Formula & System & Functional & Remark & Activation energy of the vacancy hop relative to Ru's own (barrier difference less binding) [eV] \\
\hline
amorphous Ru$_{50}$Ti$_{50}$ with one Ru atom replaced by Bi & mean over sites & PBEsol on r2SCAN geometries & the same calculation in r2SCAN missed its lab check; a learned potential made the glass; some hops end in hardly any well; only 2 sites gave a value; sites were chosen for an easy hop of the host's atom & -1.03 \\